First-principles data

Task: estimate the r2SCAN+rVV10 on rev-vdW-DF2 geometries result for an ordered monolayer of the thiol C18H38S (R-SH → RS* + ½ H2, R = octadecyl) on adsorbate-free Rh(111) surface (4.6 molecules per square nanometre, with 2 in the computational cell) (remark: not checked against measurements).
Answer: SAM formation energy per molecule vs the unfunctionalized surface and gas-phase precursor (negative if exothermic) -3.62 eV and Φ_bare 5.25 eV

Task: estimate the rev-vdW-DF2 result for an ordered monolayer of the alkyne C6H10 (R-C≡CH → RCC* + ½ H2, R = butyl) on adsorbate-free W(110) surface (4.04 molecules per square nanometre, with 2 in the computational cell) (remark: not checked against measurements).
Answer: SAM formation energy per molecule vs the unfunctionalized surface and gas-phase precursor (negative if exothermic) -3.95 eV, area-normalized reaction energy with respect to the uncoated substrate and the vapor (negative values favorable) -16.0 eV/nm² and Φ_bare 5.07 eV

Q: What does r2SCAN+rVV10 on rev-vdW-DF2 geometries give for an ordered monolayer of the thiol C8H18S (R-SH → RS* + H*, R = octyl, H* on a surface anion) on bare (10-10) surface of AlN (3.24 molecules per square nanometre, with 1 in the computational cell) (remark: not checked against measurements)?
A: The SAM formation energy per molecule vs the unfunctionalized surface and gas-phase precursor (negative if exothermic) is -3.79 eV.

Task: estimate the r2SCAN+rVV10 on rev-vdW-DF2 geometries result for an ordered monolayer of the amine C6H7N (R-NH2 → RNH2*, R = phenyl) on bare (-111)-oriented monoclinic HfO2 surface (2.29 molecules per square nanometre, with 1 in the computational cell) (remark: not checked against measurements).
Answer: SAM formation energy per molecule vs the unfunctionalized surface and gas-phase precursor (negative if exothermic) -1.80 eV

Q: What does optB88-vdW on rev-vdW-DF2 geometries give for an ordered monolayer of the thiol C8H18S (R-SH → RS* + ½ H2, R = octyl) on adsorbate-free Ag(111) surface (4.63 molecules per square nanometre, with 1 in the computational cell) (remark: not checked against measurements; without the metal adatoms that real thiolates bind)?
A: The SAM formation energy per molecule vs the unfunctionalized surface and gas-phase precursor (negative if exothermic) is -1.60 eV.

Task: estimate the rev-vdW-DF2 result for an ordered monolayer of the sulfonic acid C12H26O3S (R-SO3H → RSO3* + ½ H2, R = dodecyl) on bare (100) surface of TiN (4.48 molecules per square nanometre, with 2 in the computational cell) (remark: not checked against measurements).
Answer: SAM formation energy per molecule vs the unfunctionalized surface and gas-phase precursor (negative if exothermic) -3.55 eV, area-normalized reaction energy with respect to the uncoated substrate and the vapor (negative values favorable) -15.9 eV/nm² and Φ_bare 3.19 eV

Q: What does r2SCAN+rVV10 on rev-vdW-DF2 geometries give for an ordered monolayer of the thiol C11H22S (R-SH → RS* + ½ H2, R = undec-10-enyl) on adsorbate-free Mo(110) surface (4.09 molecules per square nanometre, with 2 in the computational cell) (remark: not checked against measurements)?
A: The SAM formation energy per molecule vs the unfunctionalized surface and gas-phase precursor (negative if exothermic) is -3.53 eV and the Φ_bare is 4.77 eV.

Q: What does optB88-vdW on rev-vdW-DF2 geometries give for an ordered monolayer of the carboxylic acid C13H26O2 (R-COOH → RCOO* + ½ H2, R = dodecyl) on bare Au(111) (5.49 molecules per nm², 2 per cell) (remark: not checked against measurements; without the herringbone reconstruction)?
A: The SAM formation energy per molecule vs the unfunctionalized surface and gas-phase precursor (negative if exothermic) is -1.24 eV.

Task: estimate the r2SCAN+rVV10 on rev-vdW-DF2 geometries result for an ordered monolayer of the thiol C18H38S (R-SH → RS* + H*, R = octadecyl, H* on a surface anion) on bare anatase TiO2(101) slab (3.45 molecules per square nanometre, with 2 in the computational cell) (remark: not checked against measurements; protons moved, so the layer isn't quite the equation's product).
Answer: SAM formation energy per molecule vs the unfunctionalized surface and gas-phase precursor (negative if exothermic) -2.31 eV

Q: What does r2SCAN+rVV10 on rev-vdW-DF2 geometries give for an ordered monolayer of the thiol C11H22S (R-SH → RS* + ½ H2, R = undec-10-enyl) on adsorbate-free Cu(111) surface (3.64 molecules per square nanometre, with 1 in the computational cell) (remark: not checked against measurements; without the metal adatoms that real thiolates bind)?
A: The SAM formation energy per molecule vs the unfunctionalized surface and gas-phase precursor (negative if exothermic) is -2.25 eV.

Task: estimate the BEEF-vdW on rev-vdW-DF2 geometries result for an ordered monolayer of the alkyne C6H10 (Si-H* + R-C≡CH → Si-CH=CHR*, R = butyl) on Si(111), with one H on each top Si atom (3.91 molecules per nm², 2 per cell) (remark: not checked against measurements).
Answer: SAM formation energy per molecule vs the unfunctionalized surface and gas-phase precursor (negative if exothermic) -2.14 eV

Task: estimate the rev-vdW-DF2 result for an ordered monolayer of the phosphonic acid C8H19O3P (R-PO(OH)2 → RPO3* + H2, R = octyl) on adsorbate-free Ru(0001) surface (3.17 molecules per square nanometre, with 1 in the computational cell) (remark: not checked against measurements).
Answer: SAM formation energy per molecule vs the unfunctionalized surface and gas-phase precursor (negative if exothermic) -2.37 eV, area-normalized reaction energy with respect to the uncoated substrate and the vapor (negative values favorable) -7.5 eV/nm² and Φ_bare 5.38 eV